Computed values

Formula & System & Functional & Remark & Bond length d(O-Zr) [Å] & Distance from surface O to the bonded Zr atom of the adsorbate [Å] & H···A distance as acceptor A in O–H···A [Å] \\
\hline
(-111)-oriented monoclinic ZrO$_2$ after surface hydroxylation (4.5 × 10¹⁴ OH/cm² in bridging sites) & surface O atom (bonded to Zr, and to Zr of the adsorbate; accepting an H bond from O; 0.4 Å above the adsorbate-free surface's top heavy atom) beside the adsorbed product of the step O-Zr(NMe2)3* → O-Zr(NMe2)(NMeCH2)* + HNMe2 (earlier: Zr(NMe2)4 binds at O-H and loses NMe2 as HNMe2), coverage 0.75 per nm² & r2SCAN+rVV10 & the product may have lower forms & 2.07 & 1.93 & 2.16 \\